First-principles data

HSE06 ΔSCF on r2SCAN+rVV10 geometries run on (101)-oriented α-cristobalite SiO₂ with a single-silanol surface concentration of 4.9 × 10¹⁴ cm⁻², surface O atom (bonded to Si, and to Zr of the adsorbate; 0.3 Å below the adsorbate-free surface's top heavy atom) beside reacted Zr(NMe2)4 (turned into C8H26N4Zr (with H2 from the slab, on O)), 0.61 nm⁻² coverage (remark: its lab check passed, but had no case like this; other products may be lower) finished: core-level O 1s binding energy (from the vacuum level of the adsorbate-free surface, calibrated to one measured line) = 536.30 eV, core-level O 1s binding-energy shift (relative to the substrate's own line) = -1.66 eV